## tetragonal Al3 Cu1 Ru2(100) (P4/nmm, no. 129), film 10.6 angstroms in thickness
DFT (r2SCAN) results
work function φ: 4.9 eV

## orthorhombic Pb3O4 (lead tetroxide) (Pbam, no. 55), substitutional Mn on the Pb site (site 2 of 2), on 1 of 12 sublattice sites
PBEsol+SOC results
remark: doubtful: the moment doesn't fit the electron count, so bands are partly filled on this k-mesh
net spin magnetisation per cell: 3.474 μ_B
largest local magnetic moment (spin contribution): 3.310 μ_B
maximum absolute m_orb over all atomic sites: 0.004 μ_B

## rhombohedral AmSb (americium antimonide) (R-3m, no. 166)
hybrid DFT (HSE06) results
N(E) within ~0.4 eV of EF: 0.784 states/eV per atom
largest local magnetic moment (spin contribution): 6.426 μ_B

## 2H-tungsten telluride (P63/mmc, no. 194), substitutional Sc on the W site, on 1 of 8 sublattice sites
r²SCAN+rVV10 results
computed energy of the lowest unoccupied state relative to the highest occupied state: 0.000 eV

## monoclinic ordered Cd0.75Hg0.25S0.75Se0.25(010) (Cm, no. 8), film 10.4 angstroms in thickness
hybrid DFT (HSE06) results
electron affinity χ: 4.2 eV

## orthorhombic Ag3 Si1 Te4(010) (Pmn21, no. 31), film 7.6 angstroms in thickness
HSE03 results
remark: doubtful: it includes the strain energy of another functional's geometry
γ_surf: 0.1 J/m²

## trigonal Mn1 O6 Sr1 Te1 (P312, no. 149)
PBEsol+DMFT results
maximum dynamically screened moment of a d shell in the paramagnetic state: 2.963 μ_B
largest instantaneous d-electron local moment: 3.163 μ_B

## orthorhombic Ba1 Pb4 S4 Te1 (Imm2, no. 44)
MS1 results
remark: doubtful: it includes the strain energy of another functional's geometry
E_form: -0.8 eV per atom

## orthorhombic Nb1 W1(110) (Amm2, no. 38), film 7.8 angstroms in thickness
PET-OMAD-S (machine-learned potential) results
γ_surf: 3.1 J/m²

## orthorhombic ordered W0.5Mo0.5Te2 (Pmn21, no. 31)
DFT (LDA) results
remark: doubtful: it includes the strain energy of another functional's geometry
E_form: -0.2 eV per atom

## Ni5Si2 (Cccm), neutral Ni vacancy (13-fold site), 28-atom cell, Si-rich
DFT (LDA) results
remark: doubtful: it includes the strain energy of another functional's geometry
E_f: 0.8 eV

## tetragonal Ni1 Pt2 (I4/mmm, no. 139)
HSEsol results
computed E_gap: 0.0 eV

## orthorhombic Pt4 Si4 Ti2 Zr1 (Imm2, no. 44)
DFT-PBEsol results
N(E) within ~0.4 eV of EF: 0.472 states/eV per atom
modulus of rigidity (Hill average): 84.75 GPa
modulus of elasticity (Hill average): 222.8 GPa
largest normal-mode wavenumber at the simulation cell's Brillouin-zone center: 488.6 cm-1
ΔE_mix vs. Immm Zr3Pt4Si4 and Immm Ti3Pt4Si4: 28.75 meV/atom
Poisson's ratio (Hill): 0.315

## ZnInNO (Pca21)
DFT (r2SCAN) results
ρ_calc: 6.350 g cm⁻³
average nearest-neighbor distance ⟨dNN⟩: 2.022 Å
a-axis length: 5.883 Å
b-axis lattice constant: 6.830 Å
cell length c: 5.473 Å
avg. distance from In to its 4 NNs: 2.138 Å

## monoclinic Ir1 Mo3 Pt2(001) (P2/m, no. 10), film 13.3 angstroms in thickness
DFT-PBEsol results
γ_surf: 2.6 J/m²

## monoclinic ordered ZnSe0.125Te0.875 (Cm, no. 8), neutral missing Te atom (site 4 of 5), 32-atom host supercell
hybrid DFT (HSE06) results
computed widest gap in the density of states around EF: 1.932 eV
computed energy of the lowest unoccupied state relative to the highest occupied state: 1.932 eV

## cubic Cr1 Ga6 La2 (Fm-3m, no. 225)
DFT-PBEsol results
remark: not the ground state
computed E_gap: 0.0 eV

## hexagonal Ag3 Au2 La3(10-10) (P-62m, no. 189), film 19.3 angstroms in thickness
DFT-PBEsol results
work function φ: 3.1 eV

## CaGe2O5 (P-1), Na substituting for Ge (site 1 of 3), 1 in 8
GW (G0W0@r²SCAN) results
computed widest gap in the density of states around EF: 2.865 eV
computed energy of the lowest unoccupied state relative to the highest occupied state: 2.865 eV

## tetragonal In2 Pd1 Zr1 (P4/mmm, no. 123), substitutional Ga on the In site, on 1 of 16 sublattice sites
GAM results
N(E) within ~0.4 eV of EF: 0.465 states/eV per atom

## Ca2H3F (Pmc21)
SCAN results
electron effective mass: 1.53 mₑ

## monoclinic Ag2 Cu1 In4(110) (C2/m, no. 12), film 12.2 angstroms in thickness
DFT (r2SCAN) results
remark: doubtful
N(E) within ~0.2 eV of EF: 0.411 states/eV per atom

## orthorhombic Cu2GeTe3 (copper germanium telluride) (Imm2, no. 44), (010)-oriented surface, film 12.6 angstroms in thickness
HSE12s results
computed E_gap: 0.0 eV

## hexagonal Co3 Nb2 Sn1(10-10) (P63/mmc, no. 194), film 4.3 angstroms in thickness
DFT (r2SCAN) results
remark: doubtful
spin polarization ratio near the Fermi energy: -31.03 %

## rhombohedral Hf1 Mg1 Sc2 (R-3m, no. 166), neutral antisite Sc on the Hf sublattice, 36-atom supercell, elemental reference states
DFT (r2SCAN) results
E_f: 0.0 eV

## orthorhombic Al3 Cu1 Ge2 Sc2 Y1(010) (Amm2, no. 38), film 5.9 angstroms in thickness
DFT (r2SCAN) results
N(E) within ~0.2 eV of EF: 0.228 states/eV per atom

## monoclinic S4 Sc8 Se3 (C2/m, no. 12), neutral Se self-interstitial, 30-atom supercell, elemental reference states
DFT (LDA) results
remark: doubtful: it includes the strain energy of another functional's geometry
E_f: -4.0 eV

## CdZn5SSe5 (Cm)
M08-SO results
computed widest gap in the density of states around EF: 4.187 eV
computed energy of the lowest unoccupied state relative to the highest occupied state: 4.187 eV

## monoclinic Au1 Br2 Cl1 K2 Rb2 (P2/m, no. 10)
DFT-PBEsol results
bulk modulus K: 14 GPa

## TiGeTe6 (C2/m), sheet, 2 layers
HSE06+D3(BJ) results
electron affinity χ: 4.2 eV

## monoclinic Mo8 Nb1 Ta2 (C2/m, no. 12)
PET-OMat-S (machine-learned potential) results
remark: without LO-TO splitting
highest optical phonon frequency at Γ: 253 cm-1

## PdTi2Ge2 (P4/mbm)
r²SCAN-L results
computed E_gap: 0.0 eV